Simulation summary

Calculations on Tc on Ti's site in tetragonal SrTiO3 (I4/mcm) (net spin 0 μB at charge +3 and 1 μB at charge +2) with DFT-r2SCAN (remark: depends on the cell's size; may include a distortion of the host itself; such barriers missed their lab check, and real ones can be far lower) yield a Marcus activation energy for electron capture by the defect in charge state +3 of 0.17 eV, a classical hole capture barrier at charge +2 from the configuration coordinate diagram of 0.01 eV and a non-radiative hole-capture barrier by Marcus theory, starting from charge state +2 of 0.01 eV.